Simulation summary

* MgSnN2 in R3m, at 2.5 GPa: DFT-PBE atomic volume 14.2 Å3/atom
* TiIrSi in Pnma: DFT-PBEsol electronic DOS in a window of about ±0.4 eV centered on the Fermi energy 0.640 states/eV per atom
* ordered Mg₀.₃₇₅Zn₀.₂₅Cd₀.₃₇₅Se in Pm, No. 6: DFT-PBE (remark: doubtful: it includes the strain energy of another functional's geometry) enthalpy of formation -0.85 eV atom⁻¹
* TiAgAl₂ in P4/mmm, No. 123: LAK enthalpy of formation -0.21 eV atom⁻¹